Within hybrid DFT (HSE06), Pd at the Al position (PdAl) in Ga7AlAs8 (F-43m) (ordered alloy, elemental reference states for all atomic chemical potentials) (remark: a hybrid suits this metal reservoir poorly; not checked against measurements) is found to have a formation energy for EF in the middle of the band gap of 2.24 eV, a most stable charge state with the Fermi level at midgap of -1 e, a formation energy (charge +1, Fermi level at VBM) of 2.19 eV, a formation energy (charge 0, Fermi level at VBM) of 2.37 eV and a formation energy (charge -1, Fermi level at VBM) of 2.98 eV.
P at the S position (PS) in zinc-blende ZnS (total magnetic moment 0 μB for q = +3 and 1 μB for q = +2) was studied in hybrid DFT (HSE06) (remark: it has rearranged away from the named sites; one charge is never the lowest (negative U); from an extrapolated curve; such values missed their lab check), where its Franck–Condon energy EFC in final charge state +3, from the ground-state geometry of initial charge state +2 equals 1.18 eV.
Within HSE06+D3(BJ)//r2SCAN+rVV10, a single Au adatom on monolayer 1T-HfSe2 (remark: the same calculation in r2SCAN+rVV10 missed its lab check on metal adatoms; the program warned about an electronic state; may depend on the cell and k-mesh) is found to have an energy of adsorption from the free atom (negative for stable adsorption) of -1.411 eV.
a 4-layer stack of WSi2N4 in AbBcBbA BcCaCcB CaAbAaC BcCaCcB stacking (site order: bottom to top, uppercase = anion) was studied in DFT-LDA (remark: not checked against measurements), where its change in average atomic-site electrostatic potential from layer 1 to layer 2 (numbered from the bottom up) equals 140.7 mV, its change in average atomic-site electrostatic potential from layer 2 to layer 3 (numbered from the bottom up) equals 137.0 mV and its change in average atomic-site electrostatic potential from layer 3 to layer 4 (numbered from the bottom up) equals -136.9 mV.
Within r2SCAN+rVV10, a single W adatom on Cu(111) with Zr in a quarter of its top layer (remark: not checked against measurements; the adatom is metastable, as it's lower once it enters or rearranges the surface; the added element's arrangement is assumed) is found to have a lowest hopping diffusion barrier of 0.076 eV.
The reaction N-AlMe(NH2)* + NH3 → N-Al(NH2)2* + CH4 (co-reactant's ligand exchange; following N-H* + AlMe3 → N-AlMe2* + CH4 and then N-AlMe2* + NH3 → N-AlMe(NH2)* + CH4; the grafted Al is bonded to one N and two NH2 of the surface) on β-Si3N4(0001) with respective NH2 and NH surface densities of 6.0 and 6.0 nm⁻² (lateral cell size 1.50 nm²) was studied in HSE06-D3(BJ)//r2SCAN+rVV10 (remark: r2SCAN+rVV10 missed its lab check on barriers), where its transition-state energy above the adsorbed reactants equals 1.65 eV, its energy of the transition state with respect to the infinitely separated reactants equals 1.21 eV and its Ea,rev from an intermediate equals 2.31 eV.
Within transition-state theory on r2SCAN+rVV10, the etch step (*Ge)3Ge(OH) + H2O(g) → (*Ge)2Ge(OH)2 + *GeH (H2O breaking the Ge-Ge back bond) on Ge(111), with one H on each top Ge atom (1.25 nm² cell) (remark: this method missed its lab check on barriers) is found to have a log10 of the reaction rate per free site in s⁻¹ from the gas phase at 1 Torr and 25 °C of -24.8, a log10 of the reaction rate per free site in s⁻¹ from the gas phase at 1 Torr and 250 °C of -13.3, a log10 of the reaction rate per free site in s⁻¹ from the gas phase at 1 Torr and 600 °C of -7.0, a common logarithm of the rate coefficient in s⁻¹ for crossing the barrier from the adsorbed state at 25 °C of -20.4, a common logarithm of the rate coefficient in s⁻¹ for crossing the barrier from the adsorbed state at 250 °C of -6.5 and a common logarithm of the rate coefficient in s⁻¹ for crossing the barrier from the adsorbed state at 600 °C of 0.9.
C at the Ga position (CGa) in luzonite Ga3AlAs4 (chemically ordered alloy) was studied in DD-RSH-CAM, where its d_min(C–As), q = +1 equals 2.09 angstrom, its C displacement from the ideal lattice site, charge state +1 equals 0.02 angstrom, its d_min(C–As), q = 0 equals 2.13 angstrom, its C displacement from the ideal lattice site, charge state 0 equals 0.01 angstrom, its d_min(C–As), q = -1 equals 1.98 angstrom and its C displacement from the ideal lattice site, charge state -1 equals 1.10 angstrom.